Crystal  Case  Method  Remark  Result
F diffusion along the Σ3 (110) twist grain boundary in bcc Mo  -  r2SCAN  this method missed its lab check  energy of F in the substitutional position above its ground-state configuration there 0.11 eV; ΔE(F_i) relative to the most stable F state there 0.00 eV
in-plane F diffusion along the coincidence interface between Ir(111) and Si-terminated 3C-SiC(111)  4:3 coincidence cell, rotation angle 30°, SiC strained by 1.9% and 1.9%  r2SCAN  this method missed its lab check; an idealized interface  energy of F in the substitutional position above its ground-state configuration there 0.00 eV; energy of the F–vacancy pair on the Ir lattice sites above the F ground-state configuration there 0.07 eV; ΔE(F_i) relative to the most stable F state there 1.42 eV